Bi3NbO7 (space group C2221, #20), interstitial Na atom (Na_i) | the study of a defect (r2SCAN, against HSE06's band edges, with one trapped carrier's self-interaction removed) | formation energy of the defect with the Fermi level at mid-gap, under growth conditions that favour it 1.26 eV | formation energy of the interstitial with the Fermi level at midgap, referenced to the pure element -0.88 eV
CdGaSbTe (space group R3m, #160), interstitial Cu atom (Cu_i) | the study of a defect (r2SCAN+rVV10, against HSE06's band edges) | formation energy of the defect with the Fermi level at mid-gap, under growth conditions that favour it 0.99 eV | formation energy of the interstitial with the Fermi level at midgap, referenced to the pure element 0.99 eV
LaP7 (space group P21/c), Al on P's site | the study of a defect (r2SCAN, against HSE06's band edges) | formation energy of the defect with the Fermi level at mid-gap, under growth conditions that favour it 1.80 eV
TiSn7O16 (space group Immm, #71), substitutional Cr on the Sn site (Cr_Sn) | the study of a defect (r2SCAN, against HSE06's band edges) | formation energy of the defect with the Fermi level at mid-gap, under growth conditions that favour it 0.60 eV
ordered Cd0.5Zn0.5SnSb2 (space group I-4, #82), interstitial Cl atom (Cl_i) | the study of a defect (r2SCAN+rVV10, against HSE06's band edges) | formation energy of the defect with the Fermi level at mid-gap, under growth conditions that favour it 2.05 eV | formation energy of the interstitial with the Fermi level at midgap, referenced to the pure element 0.01 eV
C6H5ON2Cl (space group P21/c, #14), substitutional B on the C site (B_C) | the study of a defect (r2SCAN+rVV10, against HSE06's band edges) | formation energy of the defect with the Fermi level at mid-gap, under growth conditions that favour it 2.67 eV
CaZnSi3O8 (space group P-1), interstitial Li | the study of a defect (r2SCAN, against HSE06's band edges, with one trapped carrier's self-interaction removed) | formation energy of the defect with the Fermi level at mid-gap, under growth conditions that favour it 0.24 eV | formation energy of the interstitial with the Fermi level at midgap, referenced to the pure element -1.81 eV
Li2BaSe2 (space group P-3m1, #164), interstitial H atom (H_i) | the study of a defect (r2SCAN, against HSE06's band edges) | formation energy of the defect with the Fermi level at mid-gap, under growth conditions that favour it 1.82 eV